Calculated properties

Compound, Space group, Case, Functional, Remark, Result
As3BGa2, I-4m2, -, DFT-r2SCAN, -, average volume per atom 20 Å³ per atom
GeSiSn2, P2_1/m, "(010) surface, hydrogen-terminated film, 6.4 Å thick", DFT-PBEsol, -, electron affinity (EA) 3.5 eV
Ni3O8Zn2, C2/m, "substitutional sulfur impurity at the oxygen site (next to 3 Ni), 12.5% S-doped", WC, "doubtful: the moment doesn't fit the electron count, so bands are partly filled on this k-mesh", net spin magnetisation per cell 0.906 μB; maximum atom-resolved spin moment 0.489 μB
CoSe2Zr6, P31m, "neutral hydrogen interstitial defect, vs. pure elements, 27 atoms/cell", DFT-PBEsol, -, energy of formation -0.4 eV
Sc4SeS3, Pm-3m, -, DFT-r2SCAN, -, unit-cell parameter a 5.284 Å
C4Ti3W, I4/mmm, "(100) surface, thickness t = 6.4 Å", HSE12s, -, E_vac − EF 3.7 eV
TiTa2Ge2, P4/mbm, "(100) surface, 13.4 Å film", HSEsol, -, E_vac − EF 4.3 eV
IrY3, Pnma, "(100) surface, thickness t = 7.2 Å", DFT-HSE06, -, density of electronic states g(E) within roughly 0.2 eV on either side of the Fermi level 0.994 states/eV per atom